Simulation summary

amorphous In-Ga-Zn oxide (In:Ga:Zn = 5:1:3), In atom (bonded to 5 O; 3.80 Å from the defect) at interstitial H (charge -1; as H on metal; nearest metals In at 2.0 Å, In at 2.1 Å, In at 2.3 Å, Zn at 2.8 Å and Ga at 3.4 Å) | r2SCAN (remark: not checked against measurements; a learned potential made the glass; usually not the lowest form at this charge; without the cell's charged background, about 0.2 eV higher per unit of positive charge; with the core hole its sign may differ) | In 1s BE shift (initial state only) vs. mean In BE of the defect-free film -0.02 eV | defect-induced initial-state shift in the In 1s binding energy of the same atom 0.05 eV
dissociative electron capture by gaseous TaF3Cl2 to give TaF2Cl2⁻ and atomic fluorine | B2GP-PLYP-D3(BJ)//ωB97X-D3(BJ) (remark: not checked against measurements) | thermochemical onset at 0 K 3.79 eV